Task: estimate the LAK ΔSCF on r2SCAN geometries result for an In atom (neighbours O at 2.11, 2.20, 2.20 and 2.23 Å; H at 1.80 Å; nearest metal In at 3.14 Å; 1.8 Å from the defect) at an O vacancy holding one H (charge +1; as H on metal; the missing O was bonded to 3 In and 1 Zn; nearest metals In at 2.3 Å, In at 2.4 Å, In at 2.4 Å, Zn at 2.7 Å and In at 2.9 Å) in amorphous indium-zinc oxide (2:1 In:Zn) (remark: not checked against measurements; a learned potential made the glass; the structure isn't a minimum in HSE06; includes a lasting rearrangement of the glass; without the cell's charged background, about 0.2 eV higher per unit of positive charge).
Answer: core-level In 3d binding-energy shift (relative to its element's mean in the defect-free film) 0.17 eV

Task: estimate the r2SCAN ΔSCF result for an In atom (neighbours O at 2.04, 2.05, 2.10, 2.16 and 2.35 Å; nearest metal In at 3.07 Å; 2.32 Å from the defect) at interstitial H (charge +1; as a hydroxyl; nearest metals In at 2.3 Å, Ga at 2.4 Å, Ga at 2.7 Å, In at 3.0 Å and In at 3.2 Å) in amorphous In-Ga oxide (In:Ga = 2:1) (remark: not checked against measurements; a learned potential made the glass; without the cell's charged background, about 0.2 eV higher per unit of positive charge).
Answer: core-level In 3d binding-energy shift (relative to its element's mean in the defect-free film) -0.03 eV

Task: estimate the HSE06 ΔSCF result for an In atom (bonded to 5 O at 2.00 to 2.28 Å; 3.6 Å from the defect's centre; 2.9 Å into the amorphous In3GaZn2O8 from the interface) at N on O's site with added H (charge +5; spin moment 1 μB; 1.8 Å into the amorphous In3GaZn2O8 from the interface) in a stack of amorphous In₃GaZn₂O₈ with an amorphous HfO₂ overlayer (remark: atoms' shifts narrowly missed their lab check; one small model of the interface; the mean of any spin-split line; includes a wider rearrangement of the stack; atoms move off their sites).
Answer: core-level In 3d binding-energy shift (relative to the same atom without the defect) 1.12 eV

Task: estimate the HSE06 ΔSCF on r2SCAN geometries result for an In atom (with a share of the trapped electrons; neighbours O at 2.16, 2.19, 2.24 and 2.27 Å; nearest metal In at 2.84 Å; 2.75 Å from the defect) at interstitial H (charge -1; as a hydroxyl; nearest metals Zn at 2.5 Å, Zn at 2.6 Å, In at 2.7 Å, In at 2.8 Å and In at 3.1 Å) in amorphous phase of In-Ga-Zn-O with 1:3:6 cation stoichiometry (remark: not checked against measurements; a learned potential made the glass; metals trap two of the electrons, and in HSE06 such forms are almost never as stable as charge +1; without the cell's charged background, about 0.2 eV higher per unit of positive charge).
Answer: core-level In 3d binding-energy shift (relative to its element's mean in the defect-free film) -0.15 eV

Q: What does LAK ΔSCF on r2SCAN geometries give for an In atom (neighbours O at 2.05, 2.10, 2.11, 2.12 and 2.32 Å; nearest metal In at 3.08 Å; 2.45 Å from the defect) at an O vacancy (charge +2; the missing O was bonded to 2 In and 1 Ga; nearest metals Ga at 2.3 Å, In at 2.5 Å, In at 2.5 Å, Ga at 2.6 Å and In at 2.9 Å) in amorphous indium-gallium oxide (3:1 In:Ga) (remark: not checked against measurements; a learned potential made the glass; without the cell's charged background, about 0.2 eV higher per unit of positive charge)?
A: The core-level In 3d binding-energy shift (relative to its element's mean in the defect-free film) is 0.80 eV.

Q: What does HSE06 ΔSCF give for an In atom (bonded to 4 O at 2.02 to 2.15 Å; 2.9 Å from the defect's centre; 2.5 Å into the amorphous InGa3Zn2O8 from the interface) at an O vacancy with added N (charge +4; spin moment 1 μB; at the interface) in a stack of amorphous InGa₃Zn₂O₈ with an amorphous HfO₂ overlayer (remark: atoms' shifts narrowly missed their lab check; one small model of the interface; the mean of any spin-split line; includes a wider rearrangement of the stack; atoms move off their sites)?
A: The core-level In 3d binding-energy shift (relative to the mean line inside the amorphous InGa3Zn2O8 without the defect) is 0.74 eV.

Q: What does PBEsol ΔSCF on r2SCAN geometries give for S substituting for P adjacent to the H interstitial (S_P–Hᵢ) in zincblende InP (charge 0, atom: In with 3 P at 2.55 Å and 1 S at 2.58 Å, 2.6 Å from the defect) (remark: such values missed their lab check, which had only other elements; one k-point can split like atoms by about 0.3 eV)?
A: The core-level In 3d binding-energy shift (relative to the perfect crystal) is 0.26 eV.

Q: What does HSE06 ΔSCF on r2SCAN geometries give for a metal with a share of the trapped electrons at an O vacancy (charge 0) in amorphous In-Ga-Zn oxide (In:Ga:Zn = 1:2:1) (remark: not checked against measurements; a learned potential made the glass; some sites include a lasting rearrangement of the glass)?
A: The core-level In 3d binding-energy shift (relative to its element's mean in the defect-free film, mean over the 4 sites where it's bonded to 5 O) is -0.61 eV, the core-level Zn 2p binding-energy shift (relative to its element's mean in the defect-free film, mean over 5 sites where that is Zn) is -0.08 eV, the core-level Zn 2p binding-energy shift (relative to its element's mean in the defect-free film, lowest of 5 sites where that is Zn) is -0.54 eV, the core-level Zn 2p binding-energy shift (relative to its element's mean in the defect-free film, highest of 5 sites where that is Zn) is 0.35 eV and the scatter (1σ) of the core-level Zn 2p binding-energy shift (over 5 sites where that is Zn) is 0.37 eV.

Task: estimate the LAK ΔSCF on r2SCAN geometries result for an In atom (with a share of the trapped electrons; neighbours O at 2.13, 2.14, 2.37 and 2.54 Å; nearest metal In at 2.88 Å; 3.0 Å from the defect) at interstitial H (charge -1; as a hydroxyl; nearest metals Zn at 2.4 Å, Zn at 2.6 Å, Ga at 2.7 Å, In at 2.7 Å and In at 3.0 Å) in amorphous In-Ga-Zn oxide (In:Ga:Zn = 3:2:1) (remark: not checked against measurements; a learned potential made the glass; metals trap two of the electrons, and in HSE06 such forms are almost never as stable as charge +1; includes a lasting rearrangement of the glass; without the cell's charged background, about 0.2 eV higher per unit of positive charge).
Answer: core-level In 3d binding-energy shift (relative to its element's mean in the defect-free film) 0.09 eV

Task: estimate the LAK ΔSCF on r2SCAN geometries result for an In atom (with a share of the trapped electrons; neighbours O at 2.06, 2.13, 2.15 and 2.45 Å; nearest metal Ga at 2.82 Å; 1.82 Å from the defect) at an O vacancy (charge 0; the missing O was bonded to 2 In and 2 Ga; nearest metals Ga at 1.5 Å, In at 1.8 Å, In at 2.2 Å, Ga at 2.5 Å and Ga at 3.7 Å) in amorphous indium-gallium oxide (1:2 In:Ga) (remark: not checked against measurements; a learned potential made the glass).
Answer: core-level In 3d binding-energy shift (relative to its element's mean in the defect-free film) -0.04 eV

Task: estimate the HSE06 ΔSCF on r2SCAN geometries result for an In atom (with a share of the trapped electrons; neighbours O at 2.13, 2.17, 2.23 and 2.39 Å; nearest metal Zn at 3.05 Å; 1.87 Å from the defect) at an O vacancy (charge 0; the missing O was bonded to 3 In; nearest metals In at 1.9 Å, In at 1.9 Å, In at 2.3 Å, Zn at 3.5 Å and Zn at 3.5 Å) in amorphous phase of In-Ga-Zn-O with 3:1:2 cation stoichiometry (remark: not checked against measurements; a learned potential made the glass).
Answer: core-level In 3d binding-energy shift (relative to its element's mean in the defect-free film) -0.22 eV

Task: estimate the r2SCAN ΔSCF result for an In atom (neighbours O at 2.12, 2.17, 2.18 and 2.20 Å; H at 1.86 Å; nearest metal Zn at 3.17 Å; 1.86 Å from the defect) at an O vacancy with one H 2.0 Å away (charge -1; as H on metal; the missing O was bonded to 1 In, 1 Ga and 1 Zn; the metals nearest to the vacant site are Zn at 1.6 Å, Ga at 1.7 Å, In at 2.3 Å, Zn at 3.4 Å and In at 3.4 Å) in amorphous In-Ga-Zn oxide (In:Ga:Zn = 5:1:6) (remark: not checked against measurements; a learned potential made the glass; it may ionize in a larger cell; metals trap two of the electrons, and in HSE06 such forms are almost never as stable as charge +1; without the cell's charged background, about 0.2 eV higher per unit of positive charge).
Answer: core-level In 3d binding-energy shift (relative to its element's mean in the defect-free film) -0.04 eV

Task: estimate the r2SCAN ΔSCF on HSE06 geometries result for an In atom (bonded to 1 O at 2.37 Å, 2 As at 2.77 to 2.79 Å and 1 Al at 2.79 Å; 1.4 Å from the defect's centre; 0.1 Å into the amorphous Al2O3 from the interface) at an O vacancy (charge 0; 0.8 Å into the amorphous Al2O3 from the interface) in a stack of Al₂O₃/In₀.₅Ga₀.₅As(001) stack (cation-terminated substrate) (remark: atoms' shifts narrowly missed their lab check; one small model of the interface; the alloy is an ordered stand-in; atoms move off their sites).
Answer: core-level In 3d binding-energy shift (relative to the same atom without the defect) -0.50 eV

Task: estimate the r2SCAN ΔSCF result for an In atom (with a share of the trapped electrons; neighbours O at 2.10, 2.28 and 2.30 Å; nearest metal Zn at 2.63 Å; 2.08 Å from the defect) at an O vacancy holding one H (charge -1; as H on metal; the missing O was bonded to 2 In and 2 Zn; nearest metals Zn at 1.8 Å, Zn at 2.0 Å, In at 2.1 Å, In at 2.6 Å and Zn at 3.8 Å) in amorphous InGaZnO₄ (remark: not checked against measurements; a learned potential made the glass; it may ionize in a larger cell; metals trap two of the electrons, and in HSE06 such forms are almost never as stable as charge +1; without the cell's charged background, about 0.2 eV higher per unit of positive charge).
Answer: core-level In 3d binding-energy shift (relative to its element's mean in the defect-free film) -0.68 eV

Task: estimate the HSE06 ΔSCF on r2SCAN geometries result for an In atom (with a share of the trapped electrons; neighbours O at 2.12, 2.15 and 2.18 Å; nearest metal Zn at 2.76 Å; 1.23 Å from the defect) at an O vacancy (charge 0; the missing O was bonded to 2 In and 1 Zn; nearest metals In at 1.2 Å, In at 2.1 Å, Zn at 2.2 Å, Zn at 3.1 Å and In at 3.4 Å) in amorphous indium-zinc oxide (5:1 In:Zn) (remark: not checked against measurements; a learned potential made the glass).
Answer: core-level In 3d binding-energy shift (relative to its element's mean in the defect-free film) -0.03 eV

Task: estimate the r2SCAN ΔSCF result for an In atom (neighbours O at 2.11, 2.12, 2.14, 2.18 and 2.24 Å; nearest metal Zn at 3.13 Å; 2.67 Å from the defect) at interstitial H (charge +1; as a hydroxyl; nearest metals Zn at 2.4 Å, Zn at 2.4 Å, Zn at 2.4 Å, Zn at 2.6 Å and In at 2.7 Å) in amorphous In-Ga-Zn oxide (In:Ga:Zn = 1:1:4) (remark: not checked against measurements; a learned potential made the glass; includes a lasting rearrangement of the glass; without the cell's charged background, about 0.2 eV higher per unit of positive charge).
Answer: core-level In 3d binding-energy shift (relative to its element's mean in the defect-free film) 0.26 eV

Q: What does r2SCAN ΔSCF give for an In atom (with a share of the trapped electrons; neighbours O at 2.14, 2.19, 2.24 and 2.25 Å; nearest metal In at 2.91 Å; 2.26 Å from the defect) at an O vacancy holding one H (charge -1; as H on metal; the missing O was bonded to 2 In and 2 Zn; nearest metals Zn at 1.7 Å, Zn at 2.0 Å, In at 2.3 Å, In at 2.4 Å and Ga at 3.5 Å) in amorphous phase of In-Ga-Zn-O with 5:1:3 cation stoichiometry (remark: not checked against measurements; a learned potential made the glass; it may ionize in a larger cell; metals trap two of the electrons, and in HSE06 such forms are almost never as stable as charge +1; without the cell's charged background, about 0.2 eV higher per unit of positive charge)?
A: The core-level In 3d binding-energy shift (relative to its element's mean in the defect-free film) is -0.17 eV.

Q: What does LAK ΔSCF on r2SCAN geometries give for a random atom in amorphous phase of In-Ga-Zn-O with 2:1:3 cation stoichiometry (without defects) (remark: not checked against measurements; a learned potential made the glass)?
A: The core-level In 3d binding-energy shift (relative to its element's mean in the defect-free film, mean over 14 sites) is -0.05 eV, the core-level In 3d binding-energy shift (relative to its element's mean in the defect-free film, lowest of 14 sites) is -0.71 eV, the core-level In 3d binding-energy shift (relative to its element's mean in the defect-free film, highest of 14 sites) is 0.31 eV, the scatter (1σ) of the core-level In 3d binding-energy shift (over 14 sites) is 0.29 eV, the core-level In 3d binding-energy shift (relative to its element's mean in the defect-free film, mean over the 4 sites where it's bonded to 5 O) is 0.08 eV and the core-level In 3d binding-energy shift (relative to its element's mean in the defect-free film, mean over the 9 sites where it's bonded to 6 O) is -0.09 eV.

Q: What does r2SCAN ΔSCF give for an In atom (neighbours O at 2.10, 2.11, 2.14 and 2.20 Å; H at 1.83 Å; nearest metal In at 3.18 Å; 1.83 Å from the defect) at an O vacancy holding one H (charge +1; as H on metal; the missing O was bonded to 3 In and 1 Zn; nearest metals In at 2.1 Å, In at 2.2 Å, Zn at 2.2 Å, In at 2.4 Å and Ga at 2.9 Å) in amorphous phase of In-Ga-Zn-O with 3:1:1 cation stoichiometry (remark: not checked against measurements; a learned potential made the glass; without the cell's charged background, about 0.2 eV higher per unit of positive charge)?
A: The core-level In 3d binding-energy shift (relative to its element's mean in the defect-free film) is 0.14 eV.

Task: estimate the r2SCAN ΔSCF result for In on Ga's site next to interstitial F in wurtzite GaN [P63mc] (charge -1, atom: In with 4 N at 2.12 to 2.13 Å and 1 F at 2.48 Å, part of the defect) (remark: such values missed their lab check, which had only other elements).
Answer: core-level In 3d binding-energy shift (relative to In on Ga's site at charge 0) -0.38 eV, initial-state part of the In 3d shift (relative to In on Ga's site at charge 0) -0.39 eV and final-state (screening) part of the In 3d shift (relative to In on Ga's site at charge 0) 0.01 eV

Task: estimate the HSE06 ΔSCF on r2SCAN geometries result for an In atom (neighbours O at 2.07, 2.08, 2.09 and 2.31 Å; H at 1.83 Å; nearest metal In at 3.28 Å; 1.83 Å from the defect) at an O vacancy holding one H (charge -1; as H on metal; the missing O was bonded to 3 In and 1 Ga; nearest metals Ga at 1.7 Å, In at 2.0 Å, In at 2.4 Å, In at 2.7 Å and In at 2.9 Å) in amorphous In-Ga oxide (In:Ga = 1:1) (remark: not checked against measurements; a learned potential made the glass; the structure isn't a minimum in HSE06; it may ionize in a larger cell; metals trap two of the electrons, and in HSE06 such forms are almost never as stable as charge +1; without the cell's charged background, about 0.2 eV higher per unit of positive charge).
Answer: core-level In 3d binding-energy shift (relative to its element's mean in the defect-free film) -0.15 eV

Task: estimate the r2SCAN ΔSCF result for an In atom (neighbours O at 2.03, 2.11, 2.11 and 2.12 Å; nearest metal Zn at 2.85 Å; 2.0 Å from the defect) at an O vacancy (charge +2; the missing O was bonded to 2 In, 1 Ga and 1 Zn; nearest metals In at 2.0 Å, Zn at 2.0 Å, In at 2.4 Å, Ga at 2.6 Å and Ga at 3.6 Å) in amorphous phase of In-Ga-Zn-O with 2:3:1 cation stoichiometry (remark: not checked against measurements; a learned potential made the glass; without the cell's charged background, about 0.2 eV higher per unit of positive charge).
Answer: core-level In 3d binding-energy shift (relative to its element's mean in the defect-free film) 0.67 eV

Q: What does LAK ΔSCF on r2SCAN geometries give for an In atom (with a share of the trapped electrons; neighbours O at 2.08, 2.13, 2.17 and 2.59 Å; nearest metal In at 2.89 Å; 1.43 Å from the defect) at an O vacancy with one H 3.3 Å away (charge -1; as H on metal; the missing O was bonded to 3 In; the metals nearest to the vacant site are In at 1.4 Å, In at 1.9 Å, In at 2.3 Å, In at 3.1 Å and In at 3.8 Å) in amorphous In₂O₃ (remark: not checked against measurements; a learned potential made the glass; metals trap two of the electrons, and in HSE06 such forms are almost never as stable as charge +1; without the cell's charged background, about 0.2 eV higher per unit of positive charge)?
A: The core-level In 3d binding-energy shift (relative to its element's mean in the defect-free film) is -0.10 eV.